| Compound | Space group | Case | Theory | Remark | Result |
|---|---|---|---|---|---|
| vanadium aluminum carbide | P63/mmc | Ni_i migration | HSE06 on r2SCAN geometries | not checked against measurements; a hybrid on so coarse a k-mesh is unreliable in a metal | Em in the (001) plane 0.80 eV |
| 4H-SiC | P63mc | Al on Si's site next to Mg on Si's site, 4H polytype, charge 0, spin 3/2, on the hexagonal site of Si and the quasi-cubic site of Si, about Cs symmetry, nucleus: C with 2 Si at 1.83 Å, 1 Al at 1.96 Å and 1 Mg at 2.10 Å, with the most spin | hybrid DFT (HSE06) | - | A(¹³C) principal value (smallest in magnitude) -3.91 MHz; principal ¹³C hyperfine coupling constant of intermediate magnitude -4.79 MHz; ¹³C hyperfine tensor eigenvalue with the largest absolute value 44.6 MHz; core-polarization contribution to the ¹³C isotropic hyperfine coupling constant -20.3 MHz |
| vacuum-separated Hf0.5Zr0.5O2 (001) slab containing 6 cation layers and constructed from the monoclinic structure (space group P21/c) | - | Hf and Zr on alternating planes, 2×1 lateral cell, bare faces, 2 Sm_Hf + 1 V_O in each 53 Å² cell, dopants in the first subsurface cation plane of the face that had the lower vacuum level prior to doping | PBEsol on r2SCAN+rVV10 geometries | not checked against measurements | samarium dissolution energy (bixbyite Sm2O3 in, monoclinic HfO2 out) 0.513 eV per Sm; vacuum-level shift on doping at the face where the level was initially higher minus that at the face where it was initially lower 0.64 eV |
| SiMe3Cl adsorbed on bare zinc-blende ZnS(110) | - | coverage 0.82 per nm², intact | r2SCAN+rVV10 | - | deformation energy of the surface 0.10 eV; adsorbate deformation energy 0.09 eV; E_int between the deformed adsorbate and surface -0.88 eV; adsorption energy contribution from nonlocal vdW correlation -0.35 eV |
| titanium silicon carbide | P63/mmc | vacancy-assisted gold migration, Si-site substitutional–vacancy pair, vacancy also on the Si site | PBEsol on r2SCAN geometries | the same calculation in r2SCAN missed its lab check; diffusion in real samples may be far faster | Q with thermal equilibrium vacancies (relative to bulk Si) 3.14 eV |
| Si-H bond cleavage in SiH(CH3)2-H, a cluster model of H-rich SiC or SiCO, by aqueous OH⁻ | - | explicit solvation by 3 further H2O, 1 mol dm⁻³ etchant, by an associative mechanism | B3LYP-D4/C-PCM | this method missed its lab check | Gibbs free energy increase at 25 °C between the two points that define the ωB97M-V barrier 99.5 kJ mol⁻¹ |
| silicon | Fd-3m | argon interstitial at the Lomer edge dislocation, Burgers vector 1/2⟨110⟩, line along ⟨110⟩, glide plane (001), core structure: 5/7 ring, one defect per 15.4 Å of line | HSE06 on r2SCAN geometries | the same calculation in r2SCAN missed its lab check; the crystal between the cell's cores is strongly sheared | defect–dislocation interaction energy at defect charge q = 0, with attraction counted as positive 3.77 eV |
| wurtzite gallium nitride | - | B_Ga-As_N complex, charge +1, spin 1/2, about Cs symmetry, nucleus: B with 3 N at 1.57 Å and 1 As at 2.22 Å, part of the defect, 2.22 Å from the atom with the most spin | r2SCAN on HSE06 geometries | - | nuclear quadrupole coupling constant of ¹¹B 2.29 MHz; N↑ − N↓ in the atom's Voronoi cell 0.060 electrons |
| clean α-Al2O3(0001) | - | ligand transfer O* + BF3 → O-BF2* + F*, which hands F to a top Al atom (originally bonded to 3 O), surface unit cell of 1.37 nm² | ωB97M-V//r2SCAN+rVV10 | not checked against measurements; other bonds change too | ΔE from the separated reactants to the product -2.51 eV |
| gallium zinc oxide (amorphous, 1 Ga per 1 Zn) | - | O atom (bonded to 4 Zn; 3.07 Å from the defect) at an O vacancy holding one H (charge -1; as H on metal; the missing O was bonded to 2 Ga and 1 Zn; nearest metals Ga at 1.9 Å, Zn at 2.1 Å, Ga at 2.6 Å, Zn at 3.0 Å and Zn at 3.1 Å) | DFT (r2SCAN) | not checked against measurements; a learned potential made the glass; metals trap two of the electrons; without the cell's charged background, about 0.2 eV higher per unit of positive charge; with the core hole its sign may differ | O 1s XPS binding energy shift (initial-state approximation) referenced to the mean of all O sites in the defect-free film -0.51 eV; O 1s binding energy shift without final-state effects, relative to the same atom in the absence of the defect 0.07 eV |
| amorphous In-Ga-Zn oxide (In:Ga:Zn = 1:1:2) | - | O atom (neighbours Ga at 1.82 Å (which has 4 O), Zn at 1.93 Å (4 O), In at 2.17 Å (4 O); 3.04 Å from the defect) at an O vacancy holding one H (charge 0; as H on metal; the missing O was bonded to 1 In and 2 Zn; nearest metals Zn at 1.7 Å, Zn at 2.0 Å, In at 2.3 Å, Zn at 3.0 Å and Zn at 3.1 Å) | LAK on r2SCAN geometries | not checked against measurements; a learned potential made the glass; this form is never the stable one in HSE06 | isotropic hyperfine interaction constant of the ¹⁷O nucleus -98.0 MHz; oxygen-17 principal hyperfine parameter A of smallest magnitude -79.0 MHz; ¹⁷O HFC tensor principal value of intermediate magnitude -79.0 MHz; ¹⁷O hyperfine tensor eigenvalue of greatest magnitude -136 MHz |
| CH3 adsorbed on Ru(10-15) precovered with 8.9 CO per nm² | - | 1.35 nm² cell | rev-vdW-DF2 | the layer rearranges into a higher form than its reference, and a lower one may exist; the search may have missed a lower arrangement of the layer | q_Bader(ads) -0.15 e; adsorption-induced work function change -0.34 eV; highest harmonic wavenumber of the adsorbate 3040 cm^-1 |
| Zn2SnO4 (P4122) doped to 3.1×10²¹ cm⁻³ with W on the Sn sublattice (25% of sites) | - | periodic neutral impurities, r2SCAN lattice of the undoped host, spin-orbit coupling neglected | HSE06 on r2SCAN geometries | not checked against measurements | host-core-aligned shift of the valence band maximum (VBM) with doping -0.014 eV; remaining spectral weight at the top of the valence band 96 %; VBM weight on W 0.3 %; valence-band-edge spin splitting ΔEv (minority − majority) 0.029 eV; conduction-band shift ΔEc relative to the undoped crystal, aligned at the host cores 0.271 eV; CBM spectral weight 88 % |
| O-deficient site (V_O) with 2 F added, close to the monoclinic HfO2(001)/a-SiO2 interface | - | d = 0.8 Å from interface 2 into m-HfO2 | DFT (r2SCAN) | one site in one model; a lower state of another sort isn't counted; not checked against measurements | binding energy (positive if bound) relative to 2 separate atoms of interstitial F 3.4 Å into the monoclinic HfO2 (Fermi level at the VBM of monoclinic HfO2) 6.00 eV; binding energy (positive if bound) relative to 2 separate atoms of interstitial F 3.4 Å into the monoclinic HfO2 (Fermi level at mid-gap of monoclinic HfO2) 6.00 eV |
| an adatom of F on free-standing monolayer WS2 (2H) under 2% biaxial compression | - | - | r2SCAN+rVV10+SOC | such values missed their lab check | (+/0) defect level above the top of the valence band 0.04 eV; (+/0) defect level below the bottom of the conduction band 1.72 eV; CTL (+1/0) w.r.t. vacuum -5.61 eV; (0/−) defect level above the top of the valence band 0.76 eV; (0/−) defect level below the bottom of the conduction band 1.00 eV; CTL (0/-1) w.r.t. vacuum -4.89 eV |
| 2H-molybdenum disulphide | P63/mmc | H_i-V_S complex, 2H structure, cell fixed at measured values, net charge -1, local symmetry C_3v | hybrid DFT (HSE06) | - | average H–Mo bond length over 3 bonds to the defect H 2.039 Å |
| Si(OH)2F–CH3 + H3PO4 (aqueous Si–C cleavage, low-k organosilicate cluster model) | - | explicit solvation by 3 further H2O, 1 mol dm⁻³ etchant, by an associative mechanism | ωB97M-V/C-PCM//B3LYP-D4 | this method missed its lab check | Δ‡G at 25 °C (greatest increase from the reactants or any preceding local minimum) 166.8 kJ mol⁻¹; lg(k/s⁻¹) per bond from Eyring theory at 25 °C and c(etchant) = 1 mol/L -16.4 |
| AlN (P63mc) with Te on 6.25% of the N sites (3.0×10²¹ cm⁻³) | - | periodic array of neutral dopants, at the undoped r2SCAN lattice | DFT (r2SCAN) | not checked against measurements; the structure may be peculiar to so small a cell | average relative change in lattice parameter for an unconstrained cell 2.576 %; Δc/c upon cell relaxation 2.698 %; linear strain transverse to c on releasing the cell constraint 2.515 %; linear lattice dilation per unit dopant density 8.58 Å3; theoretical bandgap shift caused solely by the dopants' lattice strain -0.698 eV |
| non-polar orthorhombic (Pbcn) HfO2 with Sn on 6.25% of the cation sites | - | clamped to the polar phase's (001) plane at +2% biaxial strain, in its own lowest orientation, one quasi-random Hf30Sn2O64 cell | HSE06 on r2SCAN+rVV10 geometries | not checked against measurements | energy above the polar Pca2_1 film 33.4 meV per formula unit |
| reaction Ti(cyclo[CCHCHCHCH])Cl3* → TiCl3* + cyclo[CCHCHCHCH]* on Si-terminated C49-TiSi2(021) (axes a < c < b) | - | - | rev-vdW-DF2 | this method puts whole depositions too far uphill; the surface itself rearranges | ΔE of reaction with adsorbates at infinite separation 0.06 eV |
| C-for-Si substitution in the near-interface region of the SiO2/4H-SiC(11-20) stack | - | 2.0 Å from interface 2 in a-SiO2, coordinated by 1 C and 3 O | hybrid DFT (HSE06) | one site in one model; shallow levels aren't counted | favoured charge state with the Fermi energy at the 4H-SiC VBM 1 e; q(EF = EC), 4H-SiC 0.00 e |
| SiH3I* → SiH2I* + H* on Si-terminated ZrSi2(021) (c < a < b) | - | - | harmonic transition-state theory on optB88-vdW//rev-vdW-DF2 | the same calculation in rev-vdW-DF2 missed its lab check on barriers; a pose with a barely broken bond is lower | log10 kb (s⁻¹ per site, unit coverages) at 300 °C 0.8 |
| (2×1) phase of H on Ge(100) with all dimers doubly occupied (one H per dimer atom) | - | ordered monolayer of the alkene C14H25F3 (Ge-H* + R-CH=CH2 → Ge-CH2CH2R*, R = 12,12,12-trifluorododecyl), areal density 3.13 nm⁻², 2-molecule supercell | r2SCAN+rVV10 on rev-vdW-DF2 geometries | this kind of calculation missed its lab check; such changes were mostly too negative | work function change upon coating (vacuum level shift, no band bending) 0.38 eV |
| alpha-quartz SiO2 | P3221 | Hf on Si's site next to N on O's site, in its lowest form at each charge | DFT (r2SCAN) | the pair may not be bound; the supercell may bias an open shell's anisotropy; not checked against measurements | minimum principal component of the elastic dipole tensor for q = 0 (positive = expansive) 1.0 eV; P2 (q = 0), elastic dipole tensor eigenvalue with P1 ≤ P2 ≤ P3 (positive for expansion) 5.0 eV; elastic dipole tensor, max. principal value (q = 0, > 0 for expansion) 11.4 eV |
| a single Ni adatom on Re(0001) | - | - | DFT-PBEsol | the same calculation in r2SCAN+rVV10 missed its lab check on metal adatoms | atomic adsorption energy with respect to the isolated atom (negative means binding) -4.957 eV |
| B1 magnesium oxide | - | Ti_Mg-Ga_Mg complex, charge -1, spin 1, about C2v symmetry, nucleus: O with 5 Mg at 1.97 to 2.15 Å, 3.63 Å from the atom with the most spin, mean of 2 alike | hybrid DFT (HSE06) | - | Fermi contact hyperfine coupling a_iso of ¹⁷O 0.59 MHz; anisotropic part b of the ¹⁷O hyperfine interaction (A∥ = a_iso + 2b) -0.69 MHz; ¹⁷O quadrupole coupling constant 0.84 MHz; quadrupole asymmetry parameter 0.10; N↑ − N↓ in the atom's Voronoi cell 0.002 electrons; net p-electron spin within the atom's projector augmented-wave sphere 0.002 electrons |
| one additional S atom incorporated in an amorphous Ta2N matrix | - | in one cell, at the most stable site, with nearby atoms Ta 2.38, Ta 2.39, Ta 2.41, Ta 2.47, Ta 2.53, Ta 2.62, Ta 2.93 Å away | DFT (r2SCAN) | a most stable site has a host atom moved to another place, and a lower one may have been missed; a learned potential made the glass | lowest of the three local vibrational mode (LVM) frequencies of S in the frozen host 249 cm^-1; middle of the three S normal-mode frequencies in a rigid host 358 cm^-1; S vibrational frequency (frozen host, highest of three modes) 452 cm^-1 |
| reaction TiCl4(g) + 2 (CH3)3CNH2(g) → TiN(s) + CH3C(CH2)CH3(g) + CH3C(CH3)NH(g) + CH3(g) + 4 HCl(g) | - | - | optB88-vdW//rev-vdW-DF2 | this method missed its lab check, putting depositions too far uphill | ZPE-uncorrected reaction energy (electronic energies only) 5.53 eV; Gibbs free energy of reaction at 200 °C and 1 bar partial pressure of each gas 2.07 eV; Gibbs free energy of reaction at 300 °C and 1 bar partial pressure of each gas 1.49 eV; Gibbs free energy of reaction at 400 °C and 1 bar partial pressure of each gas 0.91 eV |
| a-ZnSnO3 | - | reaction Sn-O + H2 → Sn-H + H-O of one molecule with one Sn-O bond, one 1.96 Å bond screened for low product energy, nearest neighbours 5 O for the attacked Sn and 1 Sn plus 2 Zn for the leaving O, whose remaining bonds lie 110° and 112° from this one | r2SCAN+rVV10 | barely checked against measurements; a learned potential made the glass; other bonds change too; probably about 0.2 eV too low, to judge by coupled cluster on molecules; the search is unsure in glasses with a metal; reducing the cations instead may be far more favourable; the attacked bond doesn't fully break | TS energy (relative to the isolated molecule and bare glass) 1.53 eV; E_act with respect to the molecule's most favorable state next to the bond 0.93 eV |
| amorphous Ga-Zn oxide (Ga:Zn = 5:1) | - | O atom (bonded to 2 Ga and 1 Zn; 2.69 Å from the defect) at an O vacancy holding one H (charge +1; as H on metal; the missing O was bonded to 2 Ga and 1 Zn; nearest metals Ga at 1.6 Å, Zn at 2.3 Å, Ga at 2.8 Å, Ga at 2.8 Å and Ga at 3.2 Å) | DFT (r2SCAN) | such values missed their lab check; a learned potential made the glass | oxygen-17 quadrupolar coupling C_Q 4.80 MHz; η (EFG) 0.84 |
| TS1 (InCl2(H2O)-OIn(OH)2(H2O) + HF, In–O cleavage, In2O3 cluster model, aq.) | - | 3 further explicit waters, etchant at 1 mol/L, a path on which the metal first binds the new group; at this point: In-F forms | B3LYP-D4/C-PCM | - | interatomic distance r(In-O) for the bond to the departing group 2.161 Å; magnitude of the imaginary vibrational frequency 95 cm^-1; incipient In–F bond length 2.675 Å; angle between the incoming and leaving groups at the reaction center 76 ° |
| SiON wet-etch step in which H2F3⁻ cleaves the Si-N bond of the model cluster Si(OSiH3)2(NH2)-NHSiH3 in water | - | explicit solvation by 3 further H2O, 1 mol dm⁻³ etchant, by an associative mechanism | ωB97M-V/SMD//B3LYP-D4 | this method missed its lab check; probably overstates the barrier, as another protonated group would leave first; ωB97M-V's Si-N barriers are far below those from measured etch rates | Δ‡G at 25 °C (greatest increase from the reactants or any preceding local minimum) 49.6 kJ mol⁻¹; lg(k/s⁻¹) per bond from Eyring theory at 25 °C and c(etchant) = 1 mol/L 4.1 |